lanthanum molybdenum oxide (La2MoO6) (No. 165); DFT (r2SCAN); mass per unit volume: 6.96 g/cc; energy above the convex hull of competing phases: 131 meV per atom; crystal binding energy relative to isolated atoms: 6.44 eV per atom
V2HF3 (No. 38); DFT (r2SCAN); mass per unit volume: 3.93 g/cc; energy above the convex hull of competing phases: 44 meV per atom; crystal binding energy relative to isolated atoms: 4.69 eV per atom
barium nitride (Ba2N) (No. 166); DFT (r2SCAN); mass per unit volume: 4.49 g/cc; crystal binding energy relative to isolated atoms: 3.54 eV per atom; D(E_F): 0.589 per eV per atom
Li3Fe2O5 (Cm); r2SCAN+U; mass per unit volume: 4.10 g/cc; energy above the convex hull of competing phases: 5 meV per atom
vanadium oxide (VO) (No. 187); r2SCAN+U; mass per unit volume: 5.66 g/cc; energy above the convex hull of competing phases: 363 meV per atom; vs experiment: VO (rock-salt, Fm-3m): density 5.758 g/cm³ (287 K)
strontium antimonide (SrSb2) (No. 11); r2SCAN+rVV10; mass per unit volume: 5.74 g/cc; D(E_F): 0.02 per eV per atom
CaBi2TeSe3 (No. 6); DFT (r2SCAN); mass per unit volume: 6.39 g/cc; energy above the convex hull of competing phases: 48 meV per atom; crystal binding energy relative to isolated atoms: 3.25 eV per atom
GeTcO4 (P2/c); DFT (r2SCAN); mass per unit volume: 6.48 g/cc; energy above the convex hull of competing phases: 42 meV per atom; crystal binding energy relative to isolated atoms: 5.28 eV per atom
TlRuO4 (Imma); DFT (r2SCAN); mass per unit volume: 7.96 g/cc; energy above the convex hull of competing phases: 111 meV per atom; crystal binding energy relative to isolated atoms: 4.14 eV per atom
hcp Co (P63/mmc); DFT (r2SCAN); mass per unit volume: 9.21 g/cc; energy above the convex hull of competing phases: 34 meV per atom; crystal binding energy relative to isolated atoms: 4.70 eV per atom; D(E_F): 0.79 per eV per atom; vs experiment: density 8.85 g/cm³ (hcp, 298 K), cohesive energy 4.4 eV per atom (sublimation energy)
BaPtAs2O5 (No. 62); DFT (r2SCAN); mass per unit volume: 5.72 g/cc; crystal binding energy relative to isolated atoms: 4.78 eV per atom
Mn6CrO7 (P42/mmc); r2SCAN+U; mass per unit volume: 4.51 g/cc; energy above the convex hull of competing phases: 54 meV per atom
NaV(SO4)F2 (No. 14); r2SCAN+U; mass per unit volume: 3.22 g/cc; energy above the convex hull of competing phases: 15 meV per atom
AgC2Sb (Cc); r2SCAN+rVV10; mass per unit volume: 6.25 g/cc; energy above the convex hull of competing phases: 61 meV per atom; crystal binding energy relative to isolated atoms: 5.28 eV per atom; D(E_F): 0.19 per eV per atom
potassium technetium arsenide (KTcAs) (No. 129); r2SCAN+rVV10; mass per unit volume: 5.05 g/cc; energy above the convex hull of competing phases: 93 meV per atom; crystal binding energy relative to isolated atoms: 3.85 eV per atom; D(E_F): 0.32 per eV per atom
cobalt hafnium selenide (CoHf2Se6) (No. 166); r2SCAN+rVV10; mass per unit volume: 7.35 g/cc; energy above the convex hull of competing phases: 178 meV per atom; crystal binding energy relative to isolated atoms: 4.81 eV per atom; D(E_F): 0.41 per eV per atom
silver niobium oxide (Ag2NbO3) (No. 28); r2SCAN+rVV10; mass per unit volume: 6.81 g/cc; energy above the convex hull of competing phases: 53 meV per atom; crystal binding energy relative to isolated atoms: 5.32 eV per atom; D(E_F): 0.05 per eV per atom
barium scandium iridium oxide (Ba3Sc2Ir2O12) (No. 224); DFT (r2SCAN); mass per unit volume: 6.80 g/cc; energy above the convex hull of competing phases: 29 meV per atom; crystal binding energy relative to isolated atoms: 5.68 eV per atom
chromium vanadium oxide (CrVO3) (No. 161); r2SCAN+U; mass per unit volume: 5.05 g/cc; energy above the convex hull of competing phases: 8 meV per atom
palladium hafnium tantalum selenide (Pd2HfTaSe6) (No. 12); r2SCAN+rVV10; mass per unit volume: 7.63 g/cc; energy above the convex hull of competing phases: 54 meV per atom; crystal binding energy relative to isolated atoms: 4.89 eV per atom; D(E_F): 0.13 per eV per atom
intermetallic Hf2ZrNi9 (No. 164); DFT (PBEsol); mass per unit volume: 10.79 g/cc; energy above the convex hull of competing phases: 37 meV per atom; D(E_F): 0.28 per eV per atom
Zn2(CO3)S (No. 3); r2SCAN+rVV10; mass per unit volume: 4.29 g/cc; energy above the convex hull of competing phases: 46 meV per atom; crystal binding energy relative to isolated atoms: 4.63 eV per atom
ruthenium tungsten oxide (Ru2WO7) (No. 14); r2SCAN+rVV10; mass per unit volume: 7.63 g/cc; energy above the convex hull of competing phases: 59 meV per atom; crystal binding energy relative to isolated atoms: 5.79 eV per atom
vanadium tungsten oxide (V2WO7) (No. 2); r2SCAN+U+rVV10; mass per unit volume: 6.10 g/cc; energy above the convex hull of competing phases: 49 meV per atom; vs experiment: V2WO7 (monoclinic, C2): density 5.41 g/cm³ (directly measured, not X-ray)